Calculated properties

When MoHOCl2* dissociation to MoOCl2* + H* at the (110) surface of molybdenum is calculated with harmonic transition-state theory on r²SCAN+rVV10//rev-vdW-DF2 (remark: the same calculation in rev-vdW-DF2 missed its lab check on barriers; a pose with a barely broken bond is lower; only an estimate, as no saddle converged), the log10 of the forward rate constant in s⁻¹ (200 °C) is 12.6, the log10 of the forward rate constant in s⁻¹ (300 °C) is 12.8 and the log10 of the forward rate constant in s⁻¹ (400 °C) is 12.9. When the elementary step BH3* + Cl* ⟶ BH2* + HCl* on Cl-precovered Rh(111) at 6.0 Cl per nm² (1.01 nm² cell) is calculated with harmonic transition-state theory on r²SCAN+rVV10//rev-vdW-DF2 (remark: the same calculation in rev-vdW-DF2 missed its lab check on clean surfaces' barriers; the barrier may be too high, as the path starts above the reactants' lowest state; the layer rearranges into a higher form than its reference, and a lower one may exist; only an estimate, as no saddle converged; the slab's lower magnetic state isn't used), the log10 of the forward rate constant in s⁻¹ (200 °C, per site at unit coverages) is 0.6, the log10 of the forward rate constant in s⁻¹ (300 °C, per site at unit coverages) is 2.8, the log10 of the forward rate constant in s⁻¹ (400 °C, per site at unit coverages) is 4.3 and the log10 of the backward rate constant in s⁻¹ (300 °C, per site at unit coverages) is 5.0. We ran harmonic transition-state theory on RPBE//rev-vdW-DF2 on the elementary step SiHN(C(CH3)(NCH3))(CH3)* → SiH* + Me-amd* on the (10-15) surface of ruthenium (Me-amd: N,N'-dimethylacetamidinate) (remark: a lower path, on which other bonds change too, may exist) and found that its log10 of the forward rate constant in s⁻¹ (200 °C) is 5.0, its log10 of the forward rate constant in s⁻¹ (300 °C) is 6.5, its log10 of the forward rate constant in s⁻¹ (400 °C) is 7.6 and its log10 of the backward rate constant in s⁻¹ (300 °C, per site at unit coverages) is -3.4. When the elementary step N2* → 2N* on the Ir(111) surface is calculated with harmonic transition-state theory on optB88-vdW//rev-vdW-DF2 (remark: the same calculation in rev-vdW-DF2 missed its lab check on barriers), the log10 of the forward rate constant in s⁻¹ (200 °C) is -14.2, the log10 of the forward rate constant in s⁻¹ (300 °C) is -9.6, the log10 of the forward rate constant in s⁻¹ (400 °C) is -6.4, the log10 of the backward rate constant in s⁻¹ (300 °C, per site at unit coverages) is -8.0 and the log10 of the reaction probability per collision from the gas (300 °C) is -20.4. We ran harmonic transition-state theory on rev-vdW-DF2 on CH3N(CH3)CHCH(CH3)O(ads) → CH3CHCHN(CH3)CH3(ads) + O(ads) on NiSi(111) with mixed Ni/Si termination (remark: this method missed its lab check on barriers) and found that its log10 of the forward rate constant in s⁻¹ (200 °C) is 3.5, its log10 of the forward rate constant in s⁻¹ (300 °C) is 5.2, its log10 of the forward rate constant in s⁻¹ (400 °C) is 6.5 and its log10 of the backward rate constant in s⁻¹ (300 °C, per site at unit coverages) is -4.1. When the reaction Ti(CH3NCH2)(N(CH3)2)Cl2* → Ti(N(CH3)2)Cl2* + CH3NCH2* on Si/Ti-terminated C54-TiSi2(131) (axes a < b < c) is calculated with harmonic transition-state theory on optB88-vdW//rev-vdW-DF2 (remark: the same calculation in rev-vdW-DF2 missed its lab check on barriers), the log10 of the forward rate constant in s⁻¹ (200 °C) is 9.9, the log10 of the forward rate constant in s⁻¹ (300 °C) is 10.4, the log10 of the forward rate constant in s⁻¹ (400 °C) is 10.7 and the log10 of the backward rate constant in s⁻¹ (300 °C, per site at unit coverages) is 3.1.